{"formula": "P at the Σ3 (111)[1-10] symmetric tilt grain boundary in bcc Mo", "case": "interstitial, 2.91 solute atoms per nm²", "xc": "r²SCAN", "closest P-Mo approach [Å]": 2.27, "q_Bader(P solute) [e]": -1.07, "grain boundary expansion relative to the clean boundary, measured along the boundary normal [Å]": 0.34}